DFT results

Pt2 Sn3 (P6₃/mmc), r2SCAN structure by LAK + Boltzmann transport with a constant mean free path (remark: the same calculation in r2SCAN missed its lab check; so anisotropic that a polycrystal's value can lie far from the mean) → apparent carrier density from the size of the mean Hall coefficient at 295 K 6.60 ×10²² cm⁻³, Hall mobility at 295 K per nm of mean free path 0.616 cm²/(V s)
e + HfCl₂(NH₂)₂ → Cl + HfCl(NH₂)₂+ + 2e (dissociative ionization, gas phase) by ωB97M-V//ωB97X-D3(BJ) (remark: not checked against measurements) → thermochemical threshold energy at 0 K 11.82 eV